Calculated properties

At the DFT-PBEsol level, the (100) face of Ti4Ta7WRe3Al (space group Fm-3m) shows an E_surf of 2.60 J/m^2.
At the r2SCAN+rVV10 level, the (110) face of Na5WSbSe8 (space group P-4) shows an E_surf of 0.32 J/m^2.
According to DFT-PBEsol, the (211) surface of inverse spinel Mg2TiO4 (space group Imma) has an E_surf of 1.23 J/m^2.
According to DFT-r2SCAN, the (011) face of YCu6Au6 (space group Immm) has an E_surf of 1.17 J/m^2.